First-principles data

At the HSE06 hybrid DFT level, the (110) surface plane of monoclinic Ag₂P₂O₇ (C2/m) (outermost layer 2 O, subsurface Ag, from the bulk band edges) shows an ionization potential of 7.52 eV.
According to r2SCAN with HSE06 band edges, monoclinic Dy₂OS₂ (P2₁/c) has a p type limit above valence band of 0.13 eV and a n type limit below conduction band of -0.11 eV.
At the HSE06 hybrid DFT level, the (100) surface plane of monoclinic BiLa₃O₃ (C2/m) (outermost layer O, subsurface La₂Bi, from the bulk band edges) shows an electron affinity of 1.49 eV.
At the r2SCAN with HSE06 band edges level, Nb on Pd's site in Nb2Pd3Se8 (Pbam) (site 4g at 0.14 0.28 0, in the growth that favours it most) shows a formation energy with Fermi level in mid gap of 0.67 eV.
At the r2SCAN with HSE06 band edges level, C on O's site in Ca3WO6 (R-3) (site 18f at 0.03 0.19 0.4, in the growth that favours it most) (remark: further charges may be stable) shows a formation energy with Fermi level at valence band top (charge -2) of 11.57 eV.
At the HSE06 hybrid DFT level, a Hf_{Si}-Liᵢ pair in α-quartz silicon dioxide (P3₂21) shows a binding energy (positive if they attract) (Fermi level at the valence band's top) of 0.10 eV, a binding energy (positive if they attract) (Fermi level at mid-gap) of 0.10 eV and a binding energy (positive if they attract) (between neutral defects) of 1.07 eV.
At the HSE06 hybrid DFT level, the (13̄2) surface plane of triclinic Zr₃Lu₄O₁₂ (P1) (outermost layer O, subsurface Lu₄Zr₃O₁₁, from the bulk band edges) shows an electron affinity of 0.74 eV.
At the HSE06 hybrid DFT level, the (01-12) surface of NaLi3BaB6O12 (R-3) (ending in O over B, from the bulk band edges) shows an electron affinity of -0.36 eV.
At the r2SCAN meta-GGA level, the neutral point defect Vac_{Pd} in hexagonal Pd₃La₇ (P6₃mc) (Pd-rich) shows a formation energy of 2.18 eV.
At the HSE06 hybrid DFT level, triclinic NaZn₂(SO₃)₂(OH)·H₂O (P1̄) shows a theoretical layer band gap of 5.56 eV.
At the r2SCAN with HSE06 band edges level, the point defect Al_{Ge} in orthorhombic Al₂GeO₄F₂ (Pnma) (remark: further charges may be stable) shows a unpaired electrons (charge 0) of 1 and a unpaired electrons (charge -1) of 0.00.
According to r2SCAN+U+rVV10, rhombohedral MnCa₂I₆ (R3̄) has a volume of 38.1 Å³ per atom.